The neutral V_H defect in tetragonal CsHF2 (space group I4/mcm, no. 140) (32-atom supercell, elemental reference states) was studied in DFT (PBE), where its formation energy equals 3.67 eV.
The Ta_Zr defect (site 2 of 2) in Zr2GeSiO8 (space group I-4, no. 82) (substitution level 1/4) was studied in DFT (r2SCAN) (remark: doubtful: it includes the strain energy of another functional's geometry), where its substitution energy equals 3.56 eV.
Within DFT (r2SCAN), a (100) slab of LiTiO2 (space group I41/amd, no. 141) (film thickness 8.1 Å) is found to have a surface energy of 1.12 J/m2.
The neutral V_Ti defect in TiCoNiSi6 (space group P3m1, no. 156) (36-atom supercell, elemental reference states) was studied in DFT (PBEsol), where its formation energy equals 3.02 eV.
Within DFT (r2SCAN), a neutral As vacancy (site 2 of 3) in Ga5P2As3 (space group Cm) (30-atom cell) (remark: doubtful) is found to have a net spin moment of the cell of 0.330 μB and a largest spin moment on one atom of 0.041 μB.
Within LAK, a sheet of Bi2InSbS2Te4 is found to have a theoretical widest gap near the Fermi level of 1.218 eV and a theoretical gap between filled and empty levels of 1.218 eV.
Within PBE+D3(BJ), a sheet of YCI (space group C2/m) (1 layer) is found to have a formation energy of -1.06 eV/atom.
Hf2ZrSnO8 (space group Cm, no. 8) was studied in DFT (r2SCAN), where its elastic Debye temperature equals 364.5 K.
The Ge_Sn defect (site 2 of 5) in NaSn2 (space group C2/m, no. 12) (substitution level 1/16) was studied in DFT (PBEsol), where its density of states within about 0.4 eV of the Fermi level equals 0.188 states/eV per atom.
Within HSE06@PBE, monoclinic InGaO3 (space group C2/m) is found to have a theoretical band gap of 3.08 eV. When it is measured, the band gap is 3.3 eV (β-Ga2O3 type, approximate).
Within LAK, the Bi_Mg defect (site 2 of 2) in Mg2SnSiN4 (space group I-4, no. 82) (substitution level 1/8) (remark: doubtful: it includes the strain energy of another functional's geometry) is found to have a substitution energy of 6.33 eV.
Within DFT (PBEsol), Hf2NbCN2 (space group I4mm) is found to have a density of states within about 0.4 eV of the Fermi level of 0.317 states/eV per atom.